formula, case, functional, shortest O_ads–Ti_surf bond distance [Å], shortest Hf_ads–N_surf bond distance [Å], maximum change in Hf–O bond length upon adsorption [Å], maximum change in C–O bond length upon adsorption [Å], largest Δd(C-C) on adsorption [Å]
Hf(OtBu)4 adsorbed on bare TiN(100), "adsorbed as the whole molecule, 0.56 per square nanometre", r2SCAN+rVV10, 2.23, 2.00, 0.176, 0.022, 0.010